DFT results

Q: What does LDA give for a neutral S-on-Te antisite defect in In4TeSe2S (space group P3m1) (32-atom simulation cell, with respect to the elemental phases)?
A: The E_form is -0.82 eV.

Task: estimate the PBE result for a neutral H vacancy in fluorite-type NbH2 (space group Fm-3m) (24-atom cell, Nb-rich).
Answer: E_form 0.00 eV

Q: What does r2SCAN give for a neutral Y-on-Al antisite in YAlO3 (space group R32) (40-atom cell, from the pure elements) (remark: doubtful: it includes the strain energy of another functional's geometry)?
A: The E_form is -1.52 eV.

Task: estimate the SevenNet-l3i5 (machine-learned potential) result for a neutral Si vacancy (site 4 of 9) in GeSi3 (space group P3m1) (48-atom cell, Si-rich).
Answer: E_form 1.70 eV